1. orthorhombic Nb5V4S (Amm2): DFT-r2SCAN crystallographic density Dx 7.29 g/cm^3, energy above the lowest-energy combination of other phases 106 meV per atom, cohesion energy 5.57 eV/atom, DOS at the Fermi level 1.07 per eV per atom